{"compound": "hydroxylated α-Al₂O₃(0001) surface with 5.1 terminal and 5.1 bridging OH groups per nm²", "system": "N atom (in NH4, which has no bond to the surface; bonded to 4 H; donating 5 H bonds to O) of reacted NH3 (turned into NH4 (with H from the slab, with no bond to the surface)), surface coverage 0.73 nm⁻²", "method": "r2SCAN ΔSCF on r2SCAN+rVV10 geometries", "remark": "not checked against measurements; other products may be lower", "N 1s binding energy shift relative to N bonded to 3 H in gas-phase NH₃ [eV]": 1.51, "N 1s initial-state shift vs. N bound to 3 H in NH₃(g) [eV]": 3.03, "final-state component ΔE_final of the N 1s shift from N bonded to 3 H in NH₃ gas [eV]": -1.52}
{"compound": "Si₃N₄ on polar GaN surfaces", "system": "N atom (bonded to 2 Si at 1.67 to 1.74 Å and 1 Ga at 1.97 Å; 2.7 Å from the defect's centre; 1.2 Å into the amorphous Si3N4 from the interface at the Ga face (0001) of GaN) at an N vacancy (charge +1; 3.4 Å into the amorphous Si3N4 from the interface at the Ga face (0001) of GaN) in a stack", "method": "PBEsol ΔSCF on HSE06 geometries", "remark": "atoms' shifts narrowly missed their lab check; one small model of the interface; includes this model's interface dipole", "N 1s CLS vs. the mean BE in the defect-free GaN interior [eV]": 0.31, "initial-state (IS) core-level shift ΔE_IS of N 1s, with the mean binding energy inside the defect-free GaN taken as zero [eV]": -0.17, "N 1s CLS, final-state term (zero at the mean line inside defect-free GaN) [eV]": 0.48}
{"compound": "bare Mo(110)", "system": "N atom (bonded to 2 C and Si, and to Mo of the surface) of intact adsorbed SiH3(NMe2), coverage 0.89 per nm²", "method": "RPBE ΔSCF on r2SCAN+rVV10 geometries", "remark": "not checked against measurements; at best metastable, as a reacted form is lower", "core-level N 1s binding-energy shift (relative to N bonded to 2 C and Si in gaseous SiH3(NMe2), after adding the adsorbate-free surface's work function) [eV]": -0.98}
{"compound": "baddeleyite (O₂Zr)", "system": "nitrogen substituting for oxygen paired with carbon substituting for oxygen (N_{O}–C_{O}), charge +3, on the O site with 3 Zr at 2.05 to 2.16 Å, atom: N with 1 C at 1.18 Å and 3 Zr at 2.37 to 2.80 Å, part of the defect", "method": "HSE06 ΔSCF on r2SCAN geometries", "remark": "such values missed their lab check", "N 1s XPS chemical shift vs. N on the O site (q = -1) [eV]": 4.91}
{"compound": "clean GaAs(110)", "system": "N atom (in C6H18N3Ti; bonded to 2 C and Ti, and to Ga of the surface) of the adsorbed product of the step Ti(NMe2)4 → Ti(NMe2)3* + NMe2*, surface coverage 0.74 nm⁻²", "method": "PBEsol ΔSCF on r2SCAN+rVV10 geometries", "remark": "not checked against measurements; the product may have lower forms", "ΔE_B(N 1s) relative to N bound to 2 C and Ti in TDMAT vapor [eV]": 0.85}
{"compound": "amorphous HfO₂ surface with OH at an areal density of 6.7 nm⁻²", "system": "N atom (bonded to 2 C and Ta, and to Hf of the surface) of intact adsorbed Ta(NMe2)5, surface coverage 0.84 nm⁻²", "method": "PBEsol ΔSCF on r2SCAN+rVV10 geometries", "remark": "not checked against measurements; one small patch, and a learned potential made the glass; a bond of the surface opens", "shift of the N 1s binding energy relative to N bonded to 2 C and Ta in gaseous Ta(NMe2)5, mean over 5 alike atoms [eV]": -0.36}
{"compound": "clean Al(111)", "system": "N atom (bonded to 3 Al of the surface) of reacted NO (split into N (on Al) and O (on Al)), surface coverage 0.91 nm⁻²", "method": "r2SCAN ΔSCF on r2SCAN+rVV10 geometries", "remark": "not checked against measurements; other products may be lower", "N 1s BE shift from N with 3 bonded H neighbors in NH₃ vapor (WF of the adsorbate-free surface added) [eV]": -5.93, "initial-state N 1s binding energy shift (vs. N bound to 3 H in gaseous NH₃, work function of the adsorbate-free surface added) [eV]": -0.67, "final-state (FS) term of the N 1s CLS (ref. N bound to 3 H in NH₃ gas, adsorbate-free surface WF added) [eV]": -5.26}
{"compound": "cuprite Cu₂O", "system": "nitrogen substituting for oxygen paired with chlorine substituting for oxygen (N_{O}–Cl_{O}), charge 0, atom: N with 5 Cu at 1.82 to 1.89 Å, part of the defect", "method": "r2SCAN ΔSCF", "remark": "such values missed their lab check", "N 1s XPS chemical shift vs. N on the O site (q = -1) [eV]": 1.32, "N 1s BE shift due to initial-state effects, relative to the N-on-O defect at q = -1 [eV]": 1.25, "N 1s XPS shift due to final-state effects (referenced to nitrogen substituting for oxygen in the -1 charge state) [eV]": 0.07}
{"compound": "bare Ru(0001)", "system": "N atom (bonded to 2 C and Hf) of intact adsorbed Hf(NEt2)4, coverage 0.63 per nm²", "method": "PBEsol ΔSCF on r2SCAN+rVV10 geometries", "remark": "not checked against measurements; the hole is probably overscreened in this small cell; a charge-transfer final state, so the main line may lie higher", "core-level N 1s binding-energy shift (relative to N bonded to 2 C and Hf in gaseous Hf(NEt2)4, after adding the adsorbate-free surface's work function) [eV]": 0.37}
{"compound": "wurtzite GaN", "space_group": "P63mc", "system": "Be on Ga's site next to interstitial H, charge 0, atom: N with 1 Be at 1.70 Å and 3 Ga at 1.95 to 1.97 Å, 1.7 Å from the defect", "method": "PBEsol ΔSCF on r2SCAN geometries", "remark": "such values missed their lab check", "change in nitrogen 1s binding energy from its perfect-crystal value [eV]": -0.19}
{"compound": "β-Si₃N₄ (0001) with surface densities of 6.0 nm⁻² for NH₂ and 6.0 nm⁻² for NH", "system": "N atom (in Cl4H3N2Si2; bonded to H, N and Si; accepting an H bond from N) of the adsorbed product of the step N-Si(SiCl3)Cl2* + N2H4 → N-Si(SiCl3)Cl(NHNH2)* + HCl (earlier: Si2Cl6 binds at N-H and loses Cl as HCl; SiCl3 = trichlorosilyl), surface coverage 0.67 nm⁻²", "method": "HSE06 ΔSCF on r2SCAN+rVV10 geometries", "remark": "not checked against measurements; the product may have lower forms", "N 1s binding energy shift relative to N bonded to 2 H and N in gas-phase N₂H₄ [eV]": -2.17}
{"compound": "2H-AlN", "system": "zinc substituting for aluminum paired with silicon substituting for aluminum (Zn_{Al}–Si_{Al}), charge 0, atom: N with 1 Si at 1.73 Å, 2 Al at 1.89 to 1.90 Å and 1 Zn at 2.08 Å, 1.7 Å from the defect", "method": "HSE06 ΔSCF on r2SCAN geometries", "remark": "such values missed their lab check", "change in nitrogen 1s binding energy from its perfect-crystal value [eV]": 0.24}
{"compound": "OH-terminated α-cristobalite SiO₂(101) bearing 4.9 single Si–OH groups per square nanometer", "system": "N atom (in C6H17N3Zr; bonded to 2 C and Zr; N-C 1.44 to 1.45 Å, N-Zr 2.04 Å; one of 2 alike) of the adsorbed product of the step O-Zr(NMe2)3* + H → O-Zr(NMe2)2(NMeCH2)* + H2 (earlier: Zr(NMe2)4 binds at O-H and loses NMe2 as HNMe2), surface coverage 0.61 nm⁻²", "method": "HSE06 ΔSCF on r2SCAN+rVV10 geometries", "remark": "not checked against measurements; the product may have lower forms", "N 1s core-level shift relative to N bonded to 2 C and Zr in gas-phase Zr(NMe2)4 [eV]": 0.24}
{"compound": "bare Ge(100), with buckled dimers (p(2×2))", "system": "N atom (in C8H24N4Ta; bonded to 2 C and Ta; N-C 1.44 to 1.46 Å, N-Ta 2.00 Å; one of 3 alike) of reacted Ta(NMe2)5 (split into C8H24N4Ta (on Ge) and C2H6N (on Ge)), coverage 0.78 per nm²", "method": "r2SCAN ΔSCF on r2SCAN+rVV10 geometries", "remark": "not checked against measurements; other products may be lower", "shift of the N 1s binding energy relative to N bonded to 2 C and Ta in gaseous Ta(NMe2)5, mean over 5 alike atoms [eV]": 0.18, "initial-state N 1s binding energy shift vs. N bonded to 2 C and Ta in gas-phase Ta(NMe2)5, mean of 5 such atoms [eV]": 1.73, "ΔE_FS, final-state part of the N 1s CLS referenced to N bound to 2 C and Ta in gaseous Ta(N(CH3)2)5, mean of 5 such atoms [eV]": -1.55}
{"compound": "hydroxyl-terminated hexagonal La₂O₃(0001) with a surface OH density of 10.0 nm⁻²", "system": "N atom (in C6H19N3OTa; bonded to 2 C and Ta; accepting an H bond from O; one of 2 alike) of the adsorbed product of the step O-Ta(NMe2)4* + H2O → O-Ta(NMe2)3(OH)* + HNMe2 (earlier: Ta(NMe2)5 binds at O-H and loses NMe2 as HNMe2), surface coverage 0.83 nm⁻²", "method": "HSE06 ΔSCF on r2SCAN+rVV10 geometries", "remark": "not checked against measurements; one of several forms of this termination; the surface is metastable, as it has a lower form; the product may have lower forms; a little less sure, as it converged slowly", "shift of the N 1s binding energy relative to N bonded to 2 C and Ta in gaseous Ta(NMe2)5, mean over 5 alike atoms [eV]": -1.52}
{"compound": "clean NiSi(010) slab (Miller indices referred to the Pnma cell with b shortest)", "system": "N atom (bonded to 2 C and Zr, and to Si of the surface; one of 2 alike) of intact adsorbed Zr(NEtMe)4, surface coverage 0.44 nm⁻²", "method": "PBEsol ΔSCF on r2SCAN+rVV10 geometries", "remark": "not checked against measurements; the thin slab distorts; the surface is metastable, as it has a lower form; partly dissociated, with a bond stretched by over 18%", "core-level N 1s binding-energy shift (relative to N bonded to 2 C and Zr in gaseous Zr(NEtMe)4, after adding the adsorbate-free surface's work function) [eV]": 0.94}
{"compound": "amorphous InGaZnO4 with 6.9 OH per nm²", "system": "N atom (in C12H33HfN4; bonded to H, 2 C and Hf) of reacted Hf(NEtMe)4 (turned into C12H33HfN4 (with H from the slab, on Ga and O)), coverage 0.43 per nm²", "method": "PBEsol ΔSCF on r2SCAN+rVV10 geometries", "remark": "not checked against measurements; one small patch, and a learned potential made the glass; the surface is metastable, as it has a lower form; other products may be lower", "E_B(N 1s) − E_B(N 1s of N bonded to 2 C and one Hf in gaseous TEMAH) [eV]": 1.51}
{"compound": "Si3N4 on the polar faces of Al0.25Ga0.75N", "system": "N atom (bonded to 2 Si at 1.73 to 1.74 Å and 1 Ga at 1.88 Å; 0.0 Å from the defect's centre; 1.1 Å into the amorphous Si3N4 from the interface at the metal face (0001) of Al0.25Ga0.75N) at an N dangling bond (backed by two Si and one Ga) (charge -1; 1.1 Å into the amorphous Si3N4 from the interface at the metal face (0001) of Al0.25Ga0.75N) in a stack", "method": "HSE06 ΔSCF", "remark": "atoms' shifts narrowly missed their lab check; one small model of the interface", "defect-induced shift in the N 1s binding energy of the same atom [eV]": -2.33}
{"compound": "gaseous butylamine (BuNH2)", "system": "N atom (bonded to 2 H and C), free gas-phase molecule", "method": "CCSD(T) with a fixed core hole on r2SCAN+rVV10 geometries", "N 1s binding energy shift relative to N bonded to 3 H in gas-phase NH₃ [eV]": -0.70}
{"compound": "clean W(110)", "system": "N atom (bonded to 3 F, and to W of the surface) of intact adsorbed NF3, surface coverage 0.88 nm⁻²", "method": "r2SCAN ΔSCF on r2SCAN+rVV10 geometries", "remark": "not checked against measurements; at best metastable, as a reacted form is lower", "N 1s BE shift from N with 3 bonded F neighbors in NF₃ vapor (WF of the adsorbate-free surface added) [eV]": -4.32, "initial-state N 1s binding energy shift (vs. N bound to 3 F in gaseous NF₃, work function of the adsorbate-free surface added) [eV]": 1.34, "final-state (FS) term of the N 1s CLS (ref. N bound to 3 F in NF₃ gas, adsorbate-free surface WF added) [eV]": -5.66}
{"compound": "cubic O₃Sc₂", "system": "hydrogen interstitial defect paired with nitrogen substituting for oxygen (Hᵢ–N_{O}), charge 0, atom: N with 1 H at 1.03 Å, 4 Sc at 2.14 to 2.21 Å and 1 O at 2.76 Å, part of the defect", "method": "HSE06 ΔSCF on r2SCAN geometries", "remark": "such values missed their lab check", "N 1s XPS chemical shift vs. N on the O site (q = -1) [eV]": 1.86}
{"compound": "coherently strained Al₀.₂₅Ga₀.₇₅N on GaN(0001)", "system": "N atom (bonded to 3 Ga at 1.91 to 1.97 Å and 1 Al at 1.93 Å; 2.3 Å from the defect's centre; 1.6 Å into the Al0.25Ga0.75N from the interface at the N face (000-1) of GaN) at interstitial H (charge -1; 0.3 Å into the Al0.25Ga0.75N from the interface at the N face (000-1) of GaN) in a stack", "method": "r2SCAN ΔSCF on HSE06 geometries", "remark": "atoms' shifts narrowly missed their lab check; one small model of the interface; the alloy is an ordered stand-in; includes this model's interface dipole", "N 1s CLS vs. the mean BE in the defect-free GaN interior [eV]": -0.85}
{"compound": "h-BN", "space_group": "P6₃/mmc, hexagonal", "system": "carbon substituting for boron (C_{B}), at the measured lattice, charge -1, atom: N with 2 B at 1.43 Å and 1 C at 1.49 Å, 1.5 Å from the defect", "method": "HSE06 ΔSCF on r2SCAN geometries", "remark": "such values missed their lab check", "change in nitrogen 1s binding energy from its perfect-crystal value [eV]": -1.16}
{"compound": "Si(100)-2×1 surface saturated with H–Si–Si–OH dimers, all oriented the same way within a row", "system": "N atom (in C11H24N3Zr; bonded to 2 C and Zr; accepting an H bond from O; one of 2 alike) of reacted ZrCp(NMe2)3 (turned into C11H24N3Zr (with H from the slab, on O)), surface coverage 0.85 nm⁻²", "method": "PBEsol ΔSCF on r2SCAN+rVV10 geometries", "remark": "not checked against measurements; the surface is metastable, as it has a lower form; other products may be lower", "N 1s core-level binding-energy shift relative to N bonded to 2 C and Zr in gaseous ZrCp(NMe2)3, averaged over 3 such atoms [eV]": -0.74}
{"compound": "hydroxylated anatase TiO2(001), with 4.7 terminal OH per nm²", "system": "N atom (in C11H24N3Zr; bonded to H, 2 C and Zr) of reacted ZrCp(NMe2)3 (turned into C11H24N3Zr (with H from the slab, on O)), coverage 0.78 per nm²", "method": "r2SCAN ΔSCF on r2SCAN+rVV10 geometries", "remark": "not checked against measurements; the real surface's full reconstruction is left out; other products may be lower", "N 1s core-level binding-energy shift relative to N bonded to 2 C and Zr in gaseous ZrCp(NMe2)3, averaged over 3 such atoms [eV]": 2.30, "initial-state part of the N 1s shift (relative to N bonded to 2 C and Zr in gaseous ZrCp(NMe2)3, a mean over 3 such atoms) [eV]": 2.63, "final-state (screening) part of the N 1s shift (relative to N bonded to 2 C and Zr in gaseous ZrCp(NMe2)3, a mean over 3 such atoms) [eV]": -0.33}
{"compound": "clean Cu(111)", "system": "N atom (bonded to 2 C and Ti, and to Cu of the surface; one of 2 alike) of intact adsorbed Ti(NMe2)4, surface coverage 0.67 nm⁻²", "method": "PBEsol ΔSCF on r2SCAN+rVV10 geometries", "remark": "not checked against measurements", "N 1s binding energy shift with respect to N bound to 2 C and one Ti in gas-phase TDMAT (work function of the adsorbate-free surface added) [eV]": 0.45}
{"compound": "β-Ga₂O₃", "system": "nitrogen substituting for oxygen paired with hafnium substituting for gallium (N_{O}–Hf_{Ga}), charge 0, on the O site with 4 Ga at 1.87 to 2.07 Å and the Ga site with 6 O at 1.94 to 2.07 Å, atom: N with 3 Ga at 1.86 to 2.00 Å and 1 Hf at 2.10 Å, part of the defect", "method": "HSE06 ΔSCF on r2SCAN geometries", "remark": "such values missed their lab check", "N 1s XPS chemical shift vs. N on the O site (q = -1) [eV]": 0.43}
{"compound": "pristine Si₀.₅Ge₀.₅(100) with buckled dimers in a p(2×2) arrangement", "system": "N atom (in C6H18N3Sn; bonded to 2 C and Sn; one of 2 alike) of reacted Sn(NMe2)4 (split into C6H18N3Sn (on Ge and Si) and C2H6N (on Si)), surface coverage 0.82 nm⁻²", "method": "HSE06 ΔSCF on r2SCAN+rVV10 geometries", "remark": "not checked against measurements; one random arrangement of the alloy; other products may be lower", "N 1s core-electron binding energy shift (ΔCEBE) relative to N attached to 2 C and one Sn in gaseous Sn(N(CH3)2)4 [eV]": -0.33}
{"compound": "SiO2 on Si3N4", "system": "N atom (bonded to 3 Si at 1.72 to 1.74 Å; 2.5 Å from the defect's centre; 3.2 Å into the amorphous Si3N4 from the interface) at an N dangling bond (backed by two Si) with Se in place of the N (charge 0; 5.6 Å into the amorphous Si3N4 from the interface) in a stack", "method": "r2SCAN ΔSCF on HSE06 geometries", "remark": "atoms' shifts narrowly missed their lab check; one small model of the interface", "defect-induced shift in the N 1s binding energy of the same atom [eV]": -0.51}